{"compound": "rubidium gold carbide (RbAuC₂)", "space_group": "P4/mmm", "system": "(110) surface plane, 9.5-Å-thick slab", "method": "GGA-PBEsol", "surface formation energy [J/m2]": 0.13}
{"compound": "(110) AgP₃O₈ surface", "space_group": "C2/m", "system": "12.3-Å-thick slab", "method": "GGA-PBEsol", "surface formation energy [J/m2]": 1.32}
{"compound": "magnesium nickel silicide (MgNiSi₃)", "space_group": "C2/m", "system": "Cu-for-Ni substitution, site fraction 1/10", "method": "DFT-LDA", "remark": "doubtful: it includes the strain energy of another functional's geometry", "substitution energy E_sub [eV]": 1.38}
{"compound": "Mg₃CdZn₂Te₃S₃", "space_group": "Pm", "method": "GGA-PBEsol", "harmonic mean of the directional hole effective masses [m0]": 0.404, "excess enthalpy over a mechanical mixture of R3m Mg₃CdZn₂S₆ and R3m Mg₃CdZn₂Te₆ [meV/atom]": 40.68}